Computed values

## tetragonal Mo6IrCu (P4/mmm, tetragonal), neutral Ir_Mo (next to 4 Cu and 8 Mo), 32-atom cell
PBE results
density of states within about 0.4 eV of the Fermi energy: 0.848 states/eV per atom

## cubic AuMn (Pm-3m, cubic), neutral Vac_Mn, 32-atom cell
PBEsol results
density of states within about 0.4 eV of the Fermi energy: 0.597 states/eV per atom
near-E_F spin polarization: -1.02 %
net μ_spin per cell: 3.972 μB
maximum atom-resolved spin moment: 3.889 μB